the reaction 1/2 [RuCl2(CO)3]2(g) + 7 AlH3(N(CH3)3)(g) → RuAl6(s) + AlHCl2(g) + 7 N(CH3)3(g) + 3 CO(g) + 10 H2(g) was studied in ωB97M-V with measured sublimation enthalpies and rev-vdW-DF2's formation energy of the solid (remark: this method missed its lab check), where its reaction enthalpy at 298 K equals -1.02 eV. Within r2SCAN ΔSCF on r2SCAN+rVV10 geometries, a surface Pt atom (bonded to 9 Pt, and to C of the adsorbate; 0.1 Å above the adsorbate-free surface's top heavy atom) beside the adsorbed product of the step OMe* → H2C=O* + H* (earlier: OMe is adsorbed alone) on bare Pt(111) (coverage 0.94 per nm²) (remark: the program warned about the relaxation's electronic state; the product may have lower forms) is found to have a Pt 4f7/2 core-level binding energy (CLBE, Fermi-level reference, aligned to one measured peak) of 71.45 eV, a Pt 4f7/2 binding energy shift relative to the substrate peak of 0.39 eV, an initial-state part of BE(Pt 4f7/2) − BE(substrate Pt 4f7/2) of -0.08 eV and a final-state component of the Pt 4f7/2 CLS (referenced to the substrate line) of 0.47 eV. Within TASK, Te on Si's site near the interface of pseudomorphic Si0.75Ge0.25 on Si(001) (depth 2.1 Å in Si<sub>0.75</sub>Ge<sub>0.25</sub> from interface 1, 4 Si nearest neighbours) (remark: one site in one model; includes a wider rearrangement of the stack; the same calculation in HSE06 missed its lab check) is found to have an E(+2/+1) − E<sub>V</sub>, with E<sub>V</sub> of Si<sub>0.75</sub>Ge<sub>0.25</sub> of 0.36 eV and an E(+1/0) − E<sub>V</sub>, with E<sub>V</sub> of Si<sub>0.75</sub>Ge<sub>0.25</sub> of 0.64 eV. Within HSE06, an O-vacancy defect close to the Al<sub>2</sub>O<sub>3</sub>-on-In<sub>0.5</sub>Ga<sub>0.5</sub>As(001) interface (In<sub>0.5</sub>Ga<sub>0.5</sub>As termination: As) (5.2 Å deep in a-Al<sub>2</sub>O<sub>3</sub> from interface 1 (top As-terminated (001) surface of In<sub>0.5</sub>Ga<sub>0.5</sub>As)) (remark: one site in one model; one charge is only metastable; the glass itself may hold the carrier; a lower structure may be missing; this method missed its lab check) is found to have an E(+2/+1) − E<sub>V</sub>, with E<sub>V</sub> of In<sub>0.5</sub>Ga<sub>0.5</sub>As of 1.03 eV and an E(+2/0) − E<sub>V</sub>, with E<sub>V</sub> of In<sub>0.5</sub>Ga<sub>0.5</sub>As of 0.92 eV. Within r2SCAN, an O atom (bonded to 2 Ga and 1 Zn; 3.25 Å from the defect) at an O vacancy (charge 0; the missing O was bonded to 2 Ga and 1 Zn; nearest metals Ga at 1.4 Å, Zn at 1.8 Å, Ga at 2.0 Å, Zn at 3.1 Å and Zn at 3.2 Å) in amorphous oxide of Ga and Zn in the atomic ratio 1:1 (remark: not checked against measurements; a learned potential made the glass; with the core hole its sign may differ) is found to have an O 1s XPS binding energy shift (initial-state approximation) referenced to the mean of all O sites in the defect-free film of -0.64 eV and an initial-state chemical shift of the O 1s XPS binding energy from the same atom's defect-free value of 0.06 eV. Within PW6B95-D3(BJ)//ωB97X-D3(BJ) (ωB97X-V for some structures), the gas-phase oxidative addition Ru(cymene) + H2S → RuH(cymene)(SH) (cymene: p-cymene) (remark: the same calculation in ωB97M-V missed its lab check on transition metals' reaction enthalpies) is found to have a reaction enthalpy ΔH<sub>r</sub> (298 K) of -241.9 kJ mol⁻¹. Within RPBE//rev-vdW-DF2, *Mo(CH<sub>2</sub>CHCHCH<sub>2</sub>)<sub>3</sub> → *Mo(CH<sub>2</sub>CHCHCH<sub>2</sub>)<sub>2</sub>(CH<sub>2</sub>CHCCH<sub>2</sub>) + *H on CO*-precovered Mo(110), 9.1 CO* nm⁻² (periodic surface cell of 1.75 square nanometres) (remark: any barrier to entering the layer is left out) is found to have a transition-state level on the energy profile, with the gas-phase reactant as zero of 3.57 eV. The removal of one surface atom as RhBr3(g) on initially bare Rh(100), after adsorbing 3.5 Br per nm² (1.15 nm² cell) was studied in RPBE//r2SCAN+rVV10 (remark: not checked against measurements; an upper bound), where its energy cost of removal at the easiest site found, with any ligands abstracted from the surface equals 6.02 eV. Within HSE06 ΔSCF on r2SCAN+rVV10 geometries, a surface Hf atom (bonded to 4 O, and to 2 C of the adsorbate; 0.8 Å below the adsorbate-free surface's top heavy atom) beside intact adsorbed RuCp2 on bare monoclinic HfO2(001) (coverage 0.95 per nm²) (remark: its lab check passed, but had no case like this; the surface is metastable, as it has a lower form; its calibration, in a metal, may not carry over; a bond of the surface opens; less sure, as electrons probably drifted into a level that the hole pulls down; less sure for a transition metal in a compound) is found to have a binding energy E<sub>b</sub> of the hafnium 4f7/2 level with respect to the vacuum level of the surface without adsorbates (calibrated to one measured line) of 22.26 eV. Within transition-state theory on HSE06-D3(BJ)//r2SCAN+rVV10 with a CCSD(T) cluster correction, the reaction O-H* + SiH3Cl → O-SiH3* + HCl (first ligand exchange) on (101) surface of α-cristobalite SiO<sub>2</sub> with 4.9 Q³ silanols per nm² (computational cell spanning 1.63 nm^2) (remark: r2SCAN+rVV10 missed its lab check on barriers) is found to have a log10 of the pseudo-first-order rate constant (s⁻¹) for reaction of a free site with the gas at 1 Torr and 100 °C of -6.1, a log10 of the pseudo-first-order rate constant (s⁻¹) for reaction of a free site with the gas at 1 Torr and 200 °C of -4.5, a log10 of the pseudo-first-order rate constant (s⁻¹) for reaction of a free site with the gas at 1 Torr and 300 °C of -3.5, a log10 of the pseudo-first-order rate constant (s⁻¹) for reaction of a free site with the gas at 1 Torr and 400 °C of -2.8, a log10 surface reaction rate constant (s⁻¹, from the adsorbed state, 100 °C) of -0.2 and a log10 surface reaction rate constant (s⁻¹, from the adsorbed state, 200 °C) of 2.3. Within DD-PBE0 on r2SCAN geometries, ordinary-density a-SiO<sub>2</sub> from a bond-switching model, with one extra Ni atom (charge -1, Fermi level at the gap centre, ⟨lowest-energy site⟩ averaged over the simulation cells) (remark: not checked against measurements; the glass is a bond-switching model) is found to have a solution energy relative to a free nickel atom of 2.15 eV. Within ωB97M-V/SMD//B3LYP-D4, the aqueous cleavage of the Si-O bond of SiF3-OZr(OH)3 (a cluster model of a silicate of Zr) by H3PO4 (3 further explicit waters, etchant at 1 mol/L, associative path) (remark: this method missed its lab check; the change with temperature is unreliable; rough, as its top isn't a saddle; the metal has fewer neighbors than in many solids, so may react far more easily than its film; the metal may hold too few waters; forms with a further bridge, which can be much lower, were left out) is found to have an activation free energy at 80 °C (largest rise from the reactants or any earlier minimum) of 55.4 kJ mol⁻¹, a log10 k (Eyring, per bond, k in s⁻¹, 80 °C, 1 M etchant) of 4.7, an activation free energy at 160 °C (largest rise from the reactants or any earlier minimum) of 54.9 kJ mol⁻¹ and a log10 k (Eyring, per bond, k in s⁻¹, 160 °C, 1 M etchant) of 6.3. The reaction 1/2 I2(g) → I(surface) on germanium (100) surface, initially bare with p(2×2) buckled dimers, with 3.1 × 10¹⁴ I atoms/cm² adsorbed (in-plane supercell area: 1.28 nm2) was studied in RPBE//r2SCAN+rVV10 (remark: r2SCAN+rVV10 missed its lab check on metals), where its average reaction energy from zero to this coverage equals -1.16 eV and its mean ΔE<sub>rxn</sub> from 1.6 nm⁻² up to this coverage equals -1.13 eV. The reaction Al* + F* + Hdmae(g) → Al(dmae)* + HF(g) (dmae = 2-dimethylaminoethoxide) at the added Al atom (originally bonded to 5 F) on α-AlF<sub>3</sub>(01-12) plus one AlF<sub>3</sub> unit (in-plane supercell area: 1.92 nm2) was studied in RPBE//r2SCAN+rVV10 (remark: not checked against measurements), where its reaction energy of the ligand uptake step equals 0.10 eV. Within HSE06, a manganese atom occupying a titanium lattice site (MnTi) in tetragonal strontium titanate (I4/mcm) (charge 0, spin 3/2, about C1 symmetry, nucleus: O with 1 Ti at 1.92 Å, 1 Mn at 1.95 Å and 2 Sr at 2.66 to 2.69 Å, 1.95 Å from the atom with the most spin) (remark: some of the distortion may be the host's own; its structure isn't quite that of the measured centre) is found to have a local p-channel spin population (PAW-sphere projection) of -0.005 electrons. A Zn atom (bonded to 4 O at 1.94 to 2.04 Å) in amorphous In-Ga-Zn-O (In:Ga:Zn = 1:3:2) (pristine, quenched model 8) was studied in r2SCAN (remark: such values missed their lab check; a learned potential made the glass), where its C_Q(⁶⁷Zn) equals 14.3 MHz and its EFG asymmetry parameter η equals 0.50. An O atom (neighbours Ga at 1.85 Å (which has 4 O), Ga at 1.95 Å (5 O), In at 2.10 Å (5 O); 2.66 Å from the defect) at an O vacancy (charge 0; the missing O was bonded to 3 In and 1 Ga; nearest metals Ga at 1.6 Å, In at 1.8 Å, In at 2.6 Å, In at 2.7 Å and Ga at 3.2 Å) in amorphous In-Ga-Zn-O (In:Ga:Zn = 1:4:1) was studied in HSE06 on r2SCAN geometries (remark: such values missed their lab check; a learned potential made the glass), where its ¹⁷O C_Q equals 3.09 MHz and its EFG asymmetry parameter η equals 0.41. An O atom (neighbours Ga at 1.87 Å (which has 4 O), Ga at 1.92 Å (4 O), In at 2.33 Å (6 O), In at 2.34 Å (5 O); 2.58 Å from the defect) at an O vacancy (charge +2; the missing O was bonded to 2 In and 2 Ga; nearest metals Ga at 2.2 Å, Ga at 2.3 Å, In at 2.3 Å, In at 2.4 Å and Ga at 3.6 Å) in amorphous In-Ga oxide (In:Ga = 3:1) was studied in r2SCAN with half a core hole (remark: such values missed their lab check; a learned potential made the glass), where its ΔE<sub>onset</sub> (O K-edge XAS, relative to the same atom without the defect) equals -0.24 eV and its O K-edge NEXAFS centroid shift referenced to the same atom without the defect equals -0.30 eV. The fluorine–lanthanum complex (FO–LaAl) in α-alumina (charge-state-specific ground-state geometry) was studied in DD-r2SCAN (remark: its two charges lie on unlike sites or axes; not checked against measurements), where its (+/−) defect level above the top of the valence band equals 8.24 eV, its ∂(ε(+1/-1) − E<sub>VBM</sub>)/∂P equals 8 meV/GPa and its linear pressure coefficient of E<sub>CBM</sub> − ε(+1/-1) equals 42 meV/GPa. Within RPBE//rev-vdW-DF2, the reaction Ir(C2H4)2(acac)* → Ir(C2H4)(acac)* + C2H4* on Ir(111) precovered with 5.6 CO per nm² (1.61 nm² cell, acac: acetylacetonate) (remark: the reactant is unbound in this method, so this means little) is found to have an E<sub>a</sub> from the adsorbed reactant of 0.60 eV. the reaction CO2* → CO* + O* on Ru/Si-terminated CsCl-type RuSi(110) precovered with 6.2 CO per nm² (periodic surface cell of 0.97 square nanometres) was studied in optB88-vdW//rev-vdW-DF2 (remark: not checked against measurements), where its reaction energy E<sub>rxn</sub>, non-interacting separate adsorbates equals -0.77 eV. gaseous Se(NEt2)(OH)⁻ (doublet, anion of: (diethylamido)(hydroxo)selenium) was studied in ωB97X-D3(BJ), where its Se partial atomic charge (Hirshfeld) equals -0.14 e, its total Hirshfeld charge of the N(C2H5)2 fragment equals -0.44 e, its Hirshfeld charge on the OH ligand equals -0.42 e, its integrated spin density on the Se atom (Hirshfeld partitioning) equals 0.54, its Hirshfeld spin population ρ<sub>s</sub>(NEt₂) equals 0.24 and its Hirshfeld spin population of the OH ligand equals 0.22. Within LDA, rutile TiO<sub>2</sub>–SiO<sub>2</sub> with (101) superlattice ordering (3/1 cation-layer sequence, stress-free, sp. gr. P21/c, ideal rutile axis convention) (remark: the same calculation in PBEsol on the r2SCAN+rVV10 structure missed its lab check) is found to have a high-frequency dielectric constant along a of 6.28, a bb component of the electronic dielectric tensor of 6.42 and an ε^∞_cc of 7.29. Within r2SCAN+rVV10, polar orthorhombic (Pca21) HfO<sub>2</sub> with Sr on 6.25% of the cation sites and Ta on 12.5% of the cation sites (zero pressure, one Hf<sub>26</sub>Ta<sub>4</sub>Sr<sub>2</sub>O<sub>64</sub> SQS) (remark: not checked against measurements) is found to have an average high-frequency dielectric constant ε<sub>∞</sub> of 4.79.